Simulation summary

Q: What does PBE0-D3(BJ) give for gaseous MoO2Cl2(NHMe2)?
A: The dipole moment is 5.71 D, the HOMO energy is -8.59 eV, the theoretical HOMO-LUMO gap is 5.35 eV, the zero-point energy is 278.5 kJ/mol, the standard entropy at 298 K is 437 J/(mol K) and the harmonic wavenumber of the strongest infrared band is 1002 cm-1.

Task: estimate the ωB97M-V without VV10//ωB97X-D3(BJ) result for gaseous C2HF3 (name: trifluoroethylene).
Answer: dipole moment 1.28 D and mean static electronic polarizability 4.32 Å³

Task: estimate the PBE0-D3(BJ) result for gaseous BH3(CO).
Answer: dipole moment 1.33 D, HOMO energy -9.59 eV, theoretical HOMO-LUMO gap 8.22 eV, zero-point energy 96.3 kJ/mol, standard entropy at 298 K 250 J/(mol K) and harmonic wavenumber of the strongest infrared band 2243 cm-1

Task: estimate the rev-vdW-DF2 result for gaseous GaC6H17N2, the monomer of Ga2(C4H11N2)2(Me)4 (C4H11N2 has SMILES CC(C)(C)N[NH-]) (from the crystal with space group Pca21, 4 formula units per primitive cell, an ordered model of a disordered crystal).
Answer: dipole moment 1.02 D